Iodine replacing tellurium (site 1 of 5) in monoclinic MgCd2ZnTe4 (magnesium cadmium zinc telluride) (C2) (1 in 16) was studied in PBEsol (remark: doubtful: it relaxed to a cell whose proportions differ from the given one's by over 8%), where its theoretical widest gap near the Fermi level equals 1.098 eV and its theoretical gap between filled and empty levels equals 0.000 eV.
tetragonal intermetallic MnCu3Al4 (P4/mmm) was studied in r2SCAN, where its density of states within about 0.4 eV of the Fermi level equals 0.273 states/eV per atom, its spin polarisation near the Fermi level equals -16.84 % and its largest spin moment on one atom equals 3.078 μB.
Tin replacing bismuth (site 1 of 4) in triclinic BiBr (bismuth bromide) (P-1) (1 in 16) was studied in r2SCAN+D3(BJ), where its lattice constant a equals 4.251 Å, its lattice constant b equals 7.041 Å, its lattice constant c equals 19.55 Å, its mean distance from the doped site to its 5 nearest neighbours equals 2.943 Å and its change in volume per atom equals -0.773 %.
The (100) surface plane of tetragonal CaRh2GaGe (calcium rhodium gallium germanide) (I4mm) (6.2 Å film) was studied in PBEsol, where its work function equals 4.1 eV.
Se substituting for O (site 4 of 4) in UCu2P2O10 (C2/m) (1 in 20) was studied in r2SCAN, where its theoretical gap between filled and empty levels equals 0.549 eV.
Within optB86b-vdW, the (100) surface of In2GaAs2Sb (I-4m2) (10.7 Å film) is found to have an electron affinity of 4.4 eV.
Rubidium replacing cesium in monoclinic CsKPt2O4 (cesium potassium platinum oxide) (Pm) (1 in 4) was studied in r2SCAN, where its density of states within about 0.4 eV of the Fermi level equals 0.521 states/eV per atom.
The (100) surface of La3AuAg3 (Imm2) (7.4 Å film) was studied in PBEsol, where its density of states within about 0.2 eV of the Fermi level equals 0.870 states/eV per atom.
The (100) surface plane of orthorhombic WP2 (tungsten phosphide) (Cmc21) (6.3 Å film) was studied in HSE06 (remark: doubtful: it includes the strain energy of another functional's geometry), where its surface energy equals 2.7 J/m².
Ruthenium replacing germanium (6-fold site) in tetragonal Ge3N4 (I41/amd) (1 in 12) was studied in LDA (remark: doubtful: it includes the strain energy of another functional's geometry), where its substitution energy equals 1.9 eV.
Within HSE06, triclinic Pb8S5Se3 (P-1) is found to have a theoretical widest gap near the Fermi level of 0.834 eV and a theoretical gap between filled and empty levels of 0.834 eV.
The (110) surface plane of tetragonal Au2GaSb (gold gallium antimonide) (I-42d) (9.6 Å film) was studied in HSE06 (remark: doubtful: the cell's symmetry or starting geometry may have kept it from a lower structure), where its work function equals 4.7 eV.